{"compound": "La3CuO5", "space_group": "C2/m", "method": "r²SCAN", "crystal density [g/cm³]": 6.13, "energy relative to competing phases [meV atom⁻¹]": 35, "cohesive energy (E_coh) [eV per atom]": 6.45}
{"compound": "BaCa2O3", "space_group": "C2/m", "method": "r²SCAN", "crystal density [g/cm³]": 4.52, "energy relative to competing phases [meV atom⁻¹]": 73, "cohesive energy (E_coh) [eV per atom]": 5.45}
{"compound": "LiCo(CO3)2", "space_group": "R-3", "method": "r²SCAN+U", "crystal density [g/cm³]": 3.62}
{"compound": "FeSi", "space_group": "P21/c", "experiment": "FeSi (cubic, P213): density = 6.1 g/cm³ (298 K)", "method": "r²SCAN", "crystal density [g/cm³]": 6.36, "energy relative to competing phases [meV atom⁻¹]": 45, "cohesive energy (E_coh) [eV per atom]": 4.90, "density of states at the Fermi level [per eV per atom]": 0.41}
{"compound": "BaAg3P", "space_group": "P3m1", "method": "r²SCAN", "crystal density [g/cm³]": 7.16, "energy relative to competing phases [meV atom⁻¹]": 33, "cohesive energy (E_coh) [eV per atom]": 3.31, "density of states at the Fermi level [per eV per atom]": 0.13}
{"compound": "Mn22PdB6", "space_group": "Fm-3m", "method": "r²SCAN", "crystal density [g/cm³]": 6.97, "energy relative to competing phases [meV atom⁻¹]": 58, "cohesive energy (E_coh) [eV per atom]": 4.04, "density of states at the Fermi level [per eV per atom]": 0.39}
{"compound": "Nb6Fe7Al16", "space_group": "Fm-3m", "method": "r²SCAN", "crystal density [g/cm³]": 5.49, "energy relative to competing phases [meV atom⁻¹]": 77, "cohesive energy (E_coh) [eV per atom]": 4.75, "density of states at the Fermi level [per eV per atom]": 0.42}
{"compound": "Zn3TeO6", "space_group": "C2/c", "method": "r²SCAN", "crystal density [g/cm³]": 6.15, "energy relative to competing phases [meV atom⁻¹]": 6, "cohesive energy (E_coh) [eV per atom]": 3.84}
{"compound": "Si2B11P", "space_group": "Cm", "method": "r²SCAN", "crystal density [g/cm³]": 2.54, "energy relative to competing phases [meV atom⁻¹]": 5}
{"compound": "Cu2TiO3(SeO3)", "space_group": "C2/m", "method": "r²SCAN+rVV10", "crystal density [g/cm³]": 4.60, "energy relative to competing phases [meV atom⁻¹]": 40, "cohesive energy (E_coh) [eV per atom]": 4.85}
{"compound": "CuZnNiO3", "space_group": "Cm", "method": "r²SCAN+U", "crystal density [g/cm³]": 6.77, "energy relative to competing phases [meV atom⁻¹]": 74}
{"compound": "BaZrWN4", "space_group": "Pnma", "method": "r²SCAN", "crystal density [g/cm³]": 6.36, "energy relative to competing phases [meV atom⁻¹]": -37, "cohesive energy (E_coh) [eV per atom]": 6.21}
{"compound": "As2Te6", "space_group": "I213", "system": "NSP calculation", "method": "r²SCAN+rVV10", "crystal density [g/cm³]": 4.95, "cohesive energy (E_coh) [eV per atom]": 2.46}
{"compound": "Mn3CoNi2", "space_group": "R32", "method": "r²SCAN", "crystal density [g/cm³]": 7.75, "energy relative to competing phases [meV atom⁻¹]": 277, "cohesive energy (E_coh) [eV per atom]": 3.96, "density of states at the Fermi level [per eV per atom]": 0.41}
{"compound": "Pd2SnBi2", "space_group": "Pnma", "method": "r²SCAN+rVV10", "crystal density [g/cm³]": 10.69, "energy relative to competing phases [meV atom⁻¹]": 45, "cohesive energy (E_coh) [eV per atom]": 3.79, "density of states at the Fermi level [per eV per atom]": 0.41}
{"compound": "Zn3AlSb3", "space_group": "C2", "method": "r²SCAN+rVV10", "crystal density [g/cm³]": 5.49, "energy relative to competing phases [meV atom⁻¹]": 32, "cohesive energy (E_coh) [eV per atom]": 2.52}
{"compound": "Ni3In2Bi5", "space_group": "C2/m", "method": "r²SCAN+rVV10", "crystal density [g/cm³]": 10.13, "energy relative to competing phases [meV atom⁻¹]": 18, "cohesive energy (E_coh) [eV per atom]": 3.35, "density of states at the Fermi level [per eV per atom]": 0.41}
{"compound": "In2WN2", "space_group": "P-6", "method": "r²SCAN", "crystal density [g/cm³]": 8.94, "cohesive energy (E_coh) [eV per atom]": 4.71, "density of states at the Fermi level [per eV per atom]": 0.32}
{"compound": "IrPtSnSiSb", "space_group": "P-3m1", "system": "no spin", "method": "r²SCAN+rVV10", "crystal density [g/cm³]": 11.32, "cohesive energy (E_coh) [eV per atom]": 5.36, "density of states at the Fermi level [per eV per atom]": 0.299}
{"compound": "Nb4VN5", "space_group": "P63/mmc", "method": "r²SCAN", "crystal density [g/cm³]": 7.75, "energy relative to competing phases [meV atom⁻¹]": 36, "cohesive energy (E_coh) [eV per atom]": 6.74, "density of states at the Fermi level [per eV per atom]": 0.09}
{"compound": "Cu2CSe3", "space_group": "Imma", "method": "r²SCAN+rVV10", "crystal density [g/cm³]": 5.45, "energy relative to competing phases [meV atom⁻¹]": 325, "cohesive energy (E_coh) [eV per atom]": 3.82, "density of states at the Fermi level [per eV per atom]": 0.23}
{"compound": "Cu2RuO6", "space_group": "P63/mcm", "method": "r²SCAN", "crystal density [g/cm³]": 6.03, "energy relative to competing phases [meV atom⁻¹]": 308, "cohesive energy (E_coh) [eV per atom]": 3.91, "density of states at the Fermi level [per eV per atom]": 0.52}
{"compound": "MgZnO2", "space_group": "Pmc21", "method": "r²SCAN", "crystal density [g/cm³]": 4.28, "energy relative to competing phases [meV atom⁻¹]": 51, "cohesive energy (E_coh) [eV per atom]": 4.47}
{"compound": "YMgGaO4", "space_group": "P-1", "method": "r²SCAN", "crystal density [g/cm³]": 4.79, "cohesive energy (E_coh) [eV per atom]": 5.84}
{"compound": "Fe2(P2O7)Cl2", "space_group": "P-3", "method": "r²SCAN+U", "crystal density [g/cm³]": 2.05, "energy relative to competing phases [meV atom⁻¹]": 42}
{"compound": "Ag2Ta2Se5", "space_group": "P21/m", "method": "r²SCAN+rVV10", "crystal density [g/cm³]": 8.05, "energy relative to competing phases [meV atom⁻¹]": 19, "cohesive energy (E_coh) [eV per atom]": 4.71}
{"compound": "LaFe4Al8", "space_group": "P1", "method": "r²SCAN", "crystal density [g/cm³]": 4.81, "energy relative to competing phases [meV atom⁻¹]": 25, "density of states at the Fermi level [per eV per atom]": 0.43}
{"compound": "MoTcBr7", "space_group": "C2/m", "method": "r²SCAN+rVV10", "crystal density [g/cm³]": 5.08, "cohesive energy (E_coh) [eV per atom]": 3.19}
{"compound": "Fe5AsN4", "space_group": "Pmm2", "method": "r²SCAN+rVV10", "crystal density [g/cm³]": 5.88, "energy relative to competing phases [meV atom⁻¹]": 60, "cohesive energy (E_coh) [eV per atom]": 4.80, "density of states at the Fermi level [per eV per atom]": 0.19}
{"compound": "WMnFe3Ge", "space_group": "Amm2", "method": "r²SCAN+rVV10", "crystal density [g/cm³]": 10.31, "cohesive energy (E_coh) [eV per atom]": 5.11, "density of states at the Fermi level [per eV per atom]": 0.612}
{"compound": "GeSb4S4", "space_group": "P-3m1", "method": "r²SCAN+rVV10", "crystal density [g/cm³]": 4.97, "energy relative to competing phases [meV atom⁻¹]": 100, "cohesive energy (E_coh) [eV per atom]": 3.21, "density of states at the Fermi level [per eV per atom]": 0.05}
{"compound": "ThSi", "space_group": "Fm-3m", "experiment": "ThSi (orthorhombic, Pnma): density = 8.92 g/cm³ (theoretical (X-ray) density)", "method": "r²SCAN+rVV10", "crystal density [g/cm³]": 7.86, "energy relative to competing phases [meV atom⁻¹]": 35, "cohesive energy (E_coh) [eV per atom]": 6.28, "density of states at the Fermi level [per eV per atom]": 0.27}